| crystal | symmetry | system | theory | remark | result |
|---|---|---|---|---|---|
| PtRh3Ru8 | C2 | dopants on mutually distant sites | BLYP | - | density of states within about 0.4 eV of the Fermi level 1.063 states/eV per atom |
| B3CsH3 | Fm-3m | neutral V_Cs defect, simulation box of 28 atoms | DFT-r2SCAN | - | net spin moment of the cell 1 μB; largest spin moment on one atom 0.090 μB |
| Cd5S2Se4Zn | P31m | (10-10) surface, t_film = 6.3 Å | DFT-PBEsol | - | surface energy 0.4 J/m² |
| Al5CoNb | P4/mmm | Fe_Co defect, on 1 of 4 sublattice sites | DFT-PBEsol | - | density of states within about 0.4 eV of the Fermi level 0.494 states/eV per atom |
| PtTe2 | P-3m1 | Ag_Pt defect, on 1 of 9 sublattice sites | DFT-HSE06 | - | substitution energy 1.8 eV |
| Co3Fe2MnNi6 | P2/m | Mo_Fe defect, on 1 of 4 sublattice sites | DFT-r2SCAN | - | substitution energy 0.7 eV |
| Ag2HgSe3SiTe | Cm | (010) surface, t_film = 12.5 Å | mBEEF | - | ionization potential 5.9 eV |
| Li2NiIn | F-43m | - | DFT-r2SCAN | - | lattice constant a 6.156 Å; density 5.337 g/cm³; mean distance to the nearest neighbour 2.665 Å; shortest distance between two atoms 2.665 Å |
| BP2Ru3Sc3 | P-62m | (10-10) surface, t_film = 16.9 Å | DFT-r2SCAN | - | density of states within about 0.2 eV of the Fermi level 0.359 states/eV per atom |
| Ca5GaZn4 | P4/mmm | (110) surface, t_film = 10.2 Å | DFT (LDA) | doubtful: it includes the strain energy of another functional's geometry | surface energy 0.8 J/m² |
| ordered Cd0.25Zn0.75S0.25Te0.75 | Pmm2 | Bi_Te defect (next to 2 Cd and 2 Zn), on 1 of 12 sublattice sites | r²SCAN+D3(BJ)-ATM | - | net spin moment of the cell 1 μB; largest spin moment on one atom 0.248 μB |
| ScRhPtZn | F-43m | (110) surface, 4.4 Å film | DFT (LDA) | - | work function 4.0 eV |
| As4O2SSe3 | Cm | - | SevenNet-0+D3(BJ) (machine-learned potential) | doubtful: the cell and its end members may not have kept one structure | energy of mixing from As2OS2 and As2OSe2 in the C2/m structure 5.833 meV/atom |
| H6PtSr2 | Cmce | (110) surface, t_film = 7.7 Å | DFT-HSE06 | - | calculated smallest direct gap 3.001 eV |
| Ga5AlAs4Sb2 | Pmm2 | - | MACE-MPA-0 (machine-learned potential) | - | formation energy -0.3 eV per atom |
| Fe2Ni | Cmcm | (001) surface, t_film = 5.1 Å | DFT-PBEsol | - | mean distance to the nearest neighbour 2.414 Å; distance between the film's outermost nuclei 3.445 Å; shortest distance between two atoms 2.399 Å |
| ordered IrSbTe0.25S0.75 | R3 | - | HSEsol | doubtful: it includes the strain energy of another functional's geometry | energy of mixing from IrSbTe and IrSbS in the P213 structure 58.09 meV/atom |
| ordered SnPtS1.5Se2.5 | P3m1 | In_Pt defect (next to 6 Se), on 1 of 6 sublattice sites | DFT-HSE06 | - | density of states within about 0.4 eV of the Fermi level 0.135 states/eV per atom |
| Fe3Ga2 | R-3m | (11-20) surface, t_film = 6.1 Å | DFT-HSE06 | doubtful: the cells may be in different spin or electronic states, so their differences needn't come from the stated change | work function 4.7 eV |
| AsBa4 | Pm-3m | Ge_As defect, Ge doping level: 25% | DFT (LDA) | doubtful | density of states within about 0.4 eV of the Fermi level 1.292 states/eV per atom |
| N2V3 | R-3c | (0001) surface, t_film = 7.1 Å | DFT-HSE06 | - | work function 5.3 eV |
| AlMnPt2 | P4/mmm | (110) surface, t_film = 4.0 Å | DFT-HSE06 | not the ground state | calculated band gap 0.0 eV |
| AsCa4NTe | Cmcm | S_As defect, on 1 of 4 sublattice sites | BEEF-vdW | - | calculated widest gap near the Fermi level 0.961 eV; calculated gap between filled and empty levels 0.000 eV |
| Pt4V | C2/m | Hf_V defect, on 1 of 6 sublattice sites | PET-OMat-S (machine-learned potential) | - | substitution energy -1.8 eV |
| Ru4Ir4Ni | I4/mmm | (001) surface, 3.8 Å film | DFT-r2SCAN | - | density of states within about 0.2 eV of the Fermi level 1.777 states/eV per atom |
| I5In4Rb | - | film with its surfaces parallel to the (100) planes, around 11 Å thick, {310} surface in the parent cubic setting, substitutional Li on the outermost In sites | HSEsol | - | calculated band gap 2.5 eV |
| Ge4Si3Sn5 | P3m1 | Bi_Si defect (next to 3 Ge and 1 Sn), on 1 of 9 sublattice sites | MACE-MPA-0 (machine-learned potential) | - | substitution energy 0.1 eV |
| BaBr2H | P2/m | - | DFT-PBEsol | - | bulk modulus 28 GPa |
| Mo3Ti | Immm | (010) surface, t_film = 6.6 Å | DFT-HSE06 | - | density of states within about 0.2 eV of the Fermi level 0.991 states/eV per atom |
| alpha-O3SiSr | - | Sb_Si defect (site 2 of 2), on 1 of 6 sublattice sites | DFT-PBEsol | - | calculated widest gap near the Fermi level 1.957 eV; calculated gap between filled and empty levels 0.622 eV |
| Cs2O4U | I4/mmm | (100) surface, t_film = 6.6 Å | r²SCAN+D3(BJ)-ATM | - | surface energy 0.6 J/m² |
| Ni2Pd2PtZr | Imm2 | - | DFT-HSE06 | - | formation energy -0.5 eV per atom |